DFT results

CaYAlO4 (I4mm)
functional: r2SCAN, harmonic
lowest optical phonon at Γ (negative if imaginary) by r2SCAN: 128 cm⁻¹
highest phonon at Γ without the LO shift by r2SCAN: 810 cm⁻¹
lowest phonon among the waves that double the cell (negative if imaginary) by r2SCAN: -97 cm⁻¹
most imaginary phonon (negative, or 0 if there is none) by r2SCAN: -97 cm⁻¹
top of the phonon spectrum by r2SCAN: 873 cm⁻¹

Ba3PbHf2O9 (barium lead hafnium oxide) (P-3m1)
functional: r2SCAN, harmonic
lowest optical phonon at Γ (negative if imaginary) by r2SCAN: 86 cm⁻¹
highest phonon at Γ without the LO shift by r2SCAN: 786 cm⁻¹
lowest phonon among the waves that double the cell (negative if imaginary) by r2SCAN: -48 cm⁻¹
most imaginary phonon (negative, or 0 if there is none) by r2SCAN: -48 cm⁻¹
top of the phonon spectrum by r2SCAN: 787 cm⁻¹

AgYSe2 (P-3m1), element: Ag
functional: r2SCAN+rVV10, harmonic
lowest optical phonon at Γ (negative if imaginary) by r2SCAN: 47 cm⁻¹
highest phonon at Γ without the LO shift by r2SCAN: 208 cm⁻¹
lowest phonon among the waves that double the cell (negative if imaginary) by r2SCAN: 28 cm⁻¹
most imaginary phonon (negative, or 0 if there is none) by r2SCAN: 0 cm⁻¹
top of the phonon spectrum by r2SCAN: 243 cm⁻¹
mean phonon frequency by r2SCAN: 119 cm⁻¹

beta-Li3N (P63/mmc)
functional: r2SCAN, harmonic
lowest optical phonon at Γ (negative if imaginary) by r2SCAN: 237 cm⁻¹
highest phonon at Γ without the LO shift by r2SCAN: 628 cm⁻¹
lowest phonon among the waves that double the cell (negative if imaginary) by r2SCAN: 81 cm⁻¹
most imaginary phonon (negative, or 0 if there is none) by r2SCAN: -68 cm⁻¹
top of the phonon spectrum by r2SCAN: 706 cm⁻¹